We ran LAK on r2SCAN geometries on a Zn atom (bonded to 4 O; 3.98 Å from the defect) at an O vacancy holding two H (charge +2; as one H on metal and a hydroxyl; the missing O was bonded to 3 In and 1 Zn; nearest metals In at 2.1 Å, In at 2.1 Å, Zn at 2.5 Å, In at 2.6 Å and Zn at 3.2 Å) in amorphous indium gallium zinc oxide with an atomic ratio of In:Ga:Zn = 2:1:3 (remark: such values missed their lab check; a learned potential made the glass; the sign means little, as η is near 1) and found that its ⁶⁷Zn quadrupolar coupling constant C_Q is 12.9 MHz.
When a Zn atom (bonded to 4 O; 3.28 Å from the defect) at interstitial H (charge -1; as a hydroxyl; nearest metals Zn at 2.2 Å, Zn at 2.4 Å, Ga at 2.5 Å, Ga at 3.0 Å and Ga at 3.0 Å) in a-GaZnO (Ga:Zn = 1:1) is calculated with DFT-r2SCAN (remark: such values missed their lab check; a learned potential made the glass; metals trap two of the electrons; includes a lasting rearrangement of the glass), the ⁶⁷Zn quadrupolar coupling constant C_Q is 25.7 MHz and the EFG asymmetry parameter η is 0.80.
We ran LAK on r2SCAN geometries on a Zn atom (bonded to 4 O; 3.82 Å from the defect) at interstitial H (charge -1; as H on metal; nearest metals Zn at 1.7 Å, In at 1.9 Å, Zn at 2.2 Å, Zn at 3.3 Å and In at 3.5 Å) in amorphous indium gallium zinc oxide with an atomic ratio of In:Ga:Zn = 5:1:6 (remark: such values missed their lab check; a learned potential made the glass; usually not the lowest form at this charge) and found that its ⁶⁷Zn quadrupolar coupling constant C_Q is 21.7 MHz.
We ran HSE06 on r2SCAN geometries on a Zn atom (bonded to 4 O; 3.94 Å from the defect) at an O vacancy holding two H (charge +2; as one H on metal and a hydroxyl; the missing O was bonded to 4 Zn; nearest metals Zn at 1.9 Å, Zn at 2.0 Å, Zn at 2.2 Å, Zn at 2.4 Å and Zn at 2.7 Å) in a-InZnO (In:Zn = 1:5) (remark: such values missed their lab check; a learned potential made the glass; the sign means little, as η is near 1) and found that its ⁶⁷Zn quadrupolar coupling constant C_Q is 20.5 MHz.
When a Zn atom (bonded to 4 O; 3.04 Å from the defect) at interstitial H (charge +1; as a hydroxyl; nearest metals Ga at 2.4 Å, Zn at 2.5 Å, In at 2.9 Å, Zn at 3.0 Å and Ga at 3.3 Å) in a-InGaZnO$_{4}$ model prepared by cooling at 3 K/ps is calculated with HSE06 on r2SCAN geometries (remark: such values missed their lab check; a learned potential made the glass), the ⁶⁷Zn quadrupolar coupling constant C_Q is -17.0 MHz.
We ran HSE06 on r2SCAN geometries on a Zn atom (bonded to 4 O; 3.82 Å from the defect) at an O vacancy (charge 0; the missing O was bonded to 2 Ga and 1 Zn; nearest metals Ga at 1.6 Å, Ga at 1.7 Å, Zn at 2.7 Å, Ga at 3.4 Å and Zn at 3.5 Å) in amorphous indium gallium zinc oxide with an atomic ratio of In:Ga:Zn = 2:3:1 (remark: such values missed their lab check; a learned potential made the glass) and found that its ⁶⁷Zn quadrupolar coupling constant C_Q is 34.8 MHz.
When a Zn atom (bonded to 5 O at 1.98 to 2.22 Å) in amorphous indium gallium zinc oxide with an atomic ratio of In:Ga:Zn = 3:2:1 (pristine structure from quench run 6) is calculated with r2SCAN with semicore states (remark: such values missed their lab check; a learned potential made the glass), the ⁶⁷Zn quadrupolar coupling constant C_Q is -8.3 MHz.
We ran LAK on r2SCAN geometries on a Zn atom (bonded to 4 O; 3.72 Å from the defect) at interstitial H (charge -1; as H on metal; nearest metals Zn at 1.6 Å, Zn at 1.6 Å, Ga at 3.0 Å, Zn at 3.5 Å and Zn at 3.6 Å) in a-GaZnO (Ga:Zn = 1:2) (remark: such values missed their lab check; a learned potential made the glass; usually not the lowest form at this charge; includes a lasting rearrangement of the glass) and found that its ⁶⁷Zn quadrupolar coupling constant C_Q is 16.4 MHz.
We ran LAK on r2SCAN geometries on a Zn atom (bonded to 4 O at 1.94 to 2.03 Å) in amorphous In-Ga-Zn oxide (In:Ga:Zn = 1:3:2) (defect-free, quenched sample 8) (remark: such values missed their lab check; a learned potential made the glass) and found that its ⁶⁷Zn quadrupolar coupling constant C_Q is -9.3 MHz.
We ran HSE06 on r2SCAN geometries on a Zn atom (bonded to 4 O; 2.95 Å from the defect) at an O vacancy (charge +2; the missing O was bonded to 2 In and 1 Zn; nearest metals Zn at 2.2 Å, In at 2.6 Å, In at 2.6 Å, Zn at 2.9 Å and In at 3.1 Å) in amorphous In-Ga-Zn oxide (In:Ga:Zn = 3:1:2) (remark: such values missed their lab check; a learned potential made the glass) and found that its ⁶⁷Zn quadrupolar coupling constant C_Q is 20.3 MHz.
We ran LAK on r2SCAN geometries on a Zn atom (bonded to 5 O at 1.90 to 2.44 Å) in amorphous In-Zn oxide (In:Zn = 1:2) (defect-free, quenched sample 7) (remark: such values missed their lab check; a learned potential made the glass) and found that its ⁶⁷Zn quadrupolar coupling constant C_Q is -14.7 MHz.
We ran HSE06 on r2SCAN geometries on a Zn atom (bonded to 3 O and 1 H; to 4 O without the defect; 1.65 Å from the defect) at an O vacancy holding one H (charge -1; as H on metal; the missing O was bonded to 1 In and 3 Zn; nearest metals Zn at 1.9 Å, Zn at 2.0 Å, Zn at 2.1 Å, In at 2.2 Å and Zn at 3.1 Å) in a-InZnO (In:Zn = 1:3) (remark: such values missed their lab check; a learned potential made the glass; it may ionize in a larger cell; metals trap two of the electrons, and in HSE06 such forms are almost never as stable as charge +1; the sign means little, as η is near 1) and found that its ⁶⁷Zn quadrupolar coupling constant C_Q is -20.7 MHz.